Simulation summary

Ta2CaLi2O7 in #63, n-type carriers by HSE06 + SOC -> Seebeck coefficient at 300 K and a carrier concentration of 1e+18 cm⁻³ -510 μV K⁻¹, Seebeck coefficient at 300 K and a carrier concentration of 1e+19 cm⁻³ -313 μV K⁻¹, Seebeck coefficient at 300 K and a carrier concentration of 1e+20 cm⁻³ -133 μV K⁻¹, Seebeck coefficient at 300 K and a carrier concentration of 1e+21 cm⁻³ -24 μV K⁻¹
SrMg2P2O8 in #147 by DFT (r2SCAN) -> rms atomic displacement of strontium per Cartesian direction at 298 K 0.106 Å, rms atomic displacement of magnesium per Cartesian direction at 298 K 0.097 Å, rms atomic displacement of phosphorus per Cartesian direction at 298 K 0.088 Å, rms atomic displacement of oxygen per Cartesian direction at 298 K 0.123 Å
MgAgSb in F-43m by r2SCAN + SOC (remark: The undoped crystal's own electrons and holes change the coefficient by 10 μV/K or more up to 10²¹ per cm³ at 300 K, up to 10²¹ at 600 K and up to 10²¹ at 900 K, and the second set's often at heavier doping and lower temperature too. Those values hang on the overlap, and on giving electrons and holes the same relaxation time. r2SCAN can close a real gap. HSE06 gives these bands no gap) -> intrinsic carrier concentration n_i at T = 300 K 5.8e+20 cm^-3, intrinsic carrier concentration n_i at T = 600 K 6e+20 cm^-3, intrinsic carrier concentration n_i at T = 900 K 6.3e+20 cm^-3
LiAl2O6H6Cl layered double hydroxide by hybrid DFT (HSE06) -> high-frequency dielectric constant 2.33, n 1.53, linear birefringence 0.045, reflectance R (hν < E_g) 0.043, α_el 11.6 Å³ per formula unit
Ag2La in #74 by DFT (r2SCAN) (remark: without LO-TO splitting) -> maximum zone-center phonon frequency (no LO-TO splitting) 151 cm⁻¹
SnAgHo in #186, free holes by r2SCAN + SOC (remark: The undoped crystal's own electrons and holes change the coefficient by 10 μV/K or more up to 10²⁰ per cm³ at 300 K, up to 10²⁰ at 600 K and up to 10²¹ at 900 K, and the second set's often at heavier doping and lower temperature too. Those values, of which some even have their sign reversed, hang on the overlap, and on giving electrons and holes the same relaxation time. r2SCAN can close a real gap. In the DFT code and without spin-orbit coupling, HSE06 gives these bands no gap) -> highest power factor normalised by the relaxation time at 300 K 0.38 ×10¹⁰ W/(m K² s), highest power factor normalised by the relaxation time at 600 K 1.3 ×10¹⁰ W/(m K² s), highest power factor normalised by the relaxation time at 900 K 2.2 ×10¹⁰ W/(m K² s)
SnAu4P10 in #160, free holes by r2SCAN + SOC (remark: The undoped crystal's own electrons and holes change the coefficient by 10 μV/K or more up to 10²⁰ per cm³ at 300 K, up to 10²⁰ at 600 K and up to 10²¹ at 900 K, and the second set's often at heavier doping and lower temperature too. Those values, of which some even have their sign reversed, hang on the overlap, and on giving electrons and holes the same relaxation time. r2SCAN can close a real gap. HSE06 gives these bands no gap) -> Seebeck coefficient at 300 K and a carrier concentration of 1e+18 cm⁻³ 0 μV K⁻¹, Seebeck coefficient at 300 K and a carrier concentration of 1e+19 cm⁻³ 1 μV K⁻¹, Seebeck coefficient at 300 K and a carrier concentration of 1e+20 cm⁻³ 4 μV K⁻¹, Seebeck coefficient at 300 K and a carrier concentration of 1e+21 cm⁻³ 35 μV K⁻¹
PdF4 in #43, fluorine 1s core state, reference: LiF, in space group 225 by DFT (r2SCAN) -> XPS chemical shift 0.22 eV, core-level shift excluding final-state screening 2.73 eV, final-state relaxation component of ΔBE -2.51 eV
Pt2Mo-type VNi2 in Immm by DFT (r2SCAN) -> frequency-pressure slope of the highest phonon mode 2.4 cm-1/GPa, γ_i of the highest-frequency mode 1.99, γ_min for phonon modes with ω ≥ 50 cm-1 1.47, B 234 GPa
LaAlSi2 in P-3m1 by DFT (r2SCAN) -> average on-site force constant of La 106 N/m, average on-site force constant of Al 115 N/m, average on-site force constant of Si 128 N/m
Zn2CdMgSe4 in #121, n-type carriers by r2SCAN + SOC -> highest power factor normalised by the relaxation time at 300 K 1.5 ×10¹⁰ W/(m K² s), highest power factor normalised by the relaxation time at 600 K 4.2 ×10¹⁰ W/(m K² s), highest power factor normalised by the relaxation time at 900 K 7.6 ×10¹⁰ W/(m K² s)
Fe2LiKCs4F12 in #166 by r2SCAN+U -> average on-site force constant of Cs 32 N/m, average on-site force constant of K 69 N/m, average on-site force constant of Li 58 N/m, average on-site force constant of Fe 350 N/m, average on-site force constant of F 91 N/m
ordered Hf0.75Zr0.25O2 in #2, free holes by r2SCAN + SOC -> Seebeck coefficient at 900 K and a carrier concentration of 1e+18 cm⁻³ 790 μV K⁻¹, Seebeck coefficient at 900 K and a carrier concentration of 1e+19 cm⁻³ 592 μV K⁻¹, Seebeck coefficient at 900 K and a carrier concentration of 1e+20 cm⁻³ 393 μV K⁻¹, Seebeck coefficient at 900 K and a carrier concentration of 1e+21 cm⁻³ 196 μV K⁻¹
VZr11O24 in #1 by r2SCAN+U -> formation energy from the elements -3.71 eV per atom
chromatite (CrCaO4), free holes by HSE06 + SOC -> Seebeck coefficient at 600 K and a carrier concentration of 1e+18 cm⁻³ 826 μV K⁻¹, Seebeck coefficient at 600 K and a carrier concentration of 1e+19 cm⁻³ 627 μV K⁻¹, Seebeck coefficient at 600 K and a carrier concentration of 1e+20 cm⁻³ 430 μV K⁻¹, Seebeck coefficient at 600 K and a carrier concentration of 1e+21 cm⁻³ 242 μV K⁻¹
IrNd2LiO6 in #14 by DFT (r2SCAN) -> formation energy from the elements -2.53 eV per atom
alpha-PbO2-type GeO2, at 600 kelvin by DFT (r2SCAN) -> ω at 50% κ_ph accumulation (100 nm grains) 149 cm⁻¹, ω at 90% κ_ph accumulation (100 nm grains) 418 cm⁻¹
LaPt in Cmcm, La 3d5/2 core level by hybrid DFT (HSE06) -> core-electron binding energy (CEBE) measured from the Fermi level 826.74 eV
ordered AgTe0.5S0.5 in #36 by r2SCAN+rVV10 -> mean atomic volume 24.2 Å^3/atom
Ag2SrSe2 in #164, free holes by r2SCAN + SOC (remark: The undoped crystal's own electrons and holes change the coefficient by 10 μV/K or more up to 10¹⁸ per cm³ at 900 K, and the second set's often at heavier doping and lower temperature too. Those values hang on the gap, and on giving electrons and holes the same relaxation time. r2SCAN usually makes a gap too narrow. HSE06 gives these bands a gap of 1.39 eV) -> Seebeck coefficient at 900 K and a carrier concentration of 1e+18 cm⁻³ 639 μV K⁻¹, Seebeck coefficient at 900 K and a carrier concentration of 1e+19 cm⁻³ 516 μV K⁻¹, Seebeck coefficient at 900 K and a carrier concentration of 1e+20 cm⁻³ 326 μV K⁻¹, Seebeck coefficient at 900 K and a carrier concentration of 1e+21 cm⁻³ 161 μV K⁻¹
PdMn3O8 in #166, at 600 kelvin by r2SCAN+U+rVV10 -> lattice thermal conductivity 35 W/m·K, isotopically pure lattice thermal conductivity 35 W/m·K, κ_lat (grain size 100 nm) 22 W/m·K, lattice contribution to the thermal diffusivity 10 mm²/s, C_V per unit volume 3.49 MJ/(m³ K), heat-capacity-weighted anharmonic phonon linewidth as a percentage of frequency 0.78
BaSrSn in Pnma, at 600 K by DFT (r2SCAN) -> lattice contribution to the thermal conductivity along a within one grain of size 100 nm 0.45 W/m·K, intragrain lattice thermal conductivity along b for a grain size of 100 nm 0.51 W/m·K, intragrain lattice thermal conductivity along c for a grain size of 100 nm 0.53 W/m·K
MgBaTe2O7 in #40, at 300 kelvin by DFT (r2SCAN) -> lattice thermal conductivity 3.9 W/m·K, isotopically pure lattice thermal conductivity 3.9 W/m·K, κ_lat (grain size 100 nm) 2.9 W/m·K, lattice contribution to the thermal diffusivity 1.7 mm²/s, C_V per unit volume 2.23 MJ/(m³ K), heat-capacity-weighted anharmonic phonon linewidth as a percentage of frequency 2.0
ZnAlSbTe in R3m, at 300 K by r2SCAN+rVV10 -> lattice contribution to the thermal conductivity parallel to a 17 W/m·K, κ_L along b 17 W/m·K, lattice thermal conductivity along [001] 15 W/m·K